Computed values

compound  case  functional  remark  result
an O vacancy near the interface of amorphous SiO2 on amorphous InGaZnO4  5.6 Å into the amorphous SiO2 from interface 2, at a site bonded to 2 Si, Fermi level at the VBM of amorphous InGaZnO4, against O2 molecules  DFT-r2SCAN  one site in one model; not converged with the cell's size; not checked against measurements  E^f (q = +2) 2.23 eV
polar orthorhombic (Pca2_1) ZrO2, Ga on 6.25% of cation sites, Sc on 6.25% of cation sites, compensating O vacancies on 3.12% of O sites  fully relaxed, single Zr28Ga2Sc2O62 SQS  r2SCAN+rVV10  the polar phase is strongly distorted  volume per cation 33.80 Å3; mean polar shift of the anions from ideal fluorite positions 0.188 Å
an isolated pair of neutral Ca and Xe atoms  lowest electronic state found, relative to the separate atoms  scalar-relativistic ωB97M-V  not checked against measurements  interaction energy ΔE_int at 0.25 Å 11000.0 eV; interaction energy ΔE_int at 0.3 Å 7134.4 eV; interaction energy ΔE_int at 0.35 Å 4820.0 eV; interaction energy ΔE_int at 0.4 Å 3394.6 eV; interaction energy ΔE_int at 0.45 Å 2477.4 eV; interaction energy ΔE_int at 0.5 Å 1854.1 eV
a free-standing (100) film of 6 cation layers cut from antipolar orthorhombic (Pbca) HfO2  indexed on a 10.0 × 5.2 × 5.0 Å cell, with 1 HF taken up on each face per 26 Å² cell  r2SCAN+rVV10  not checked against measurements  average M–OH bond length for surface OH coordinated to 2 cations 2.09 Å; mean net Bader charge of OH bridging 2 cations at the surface -0.64 e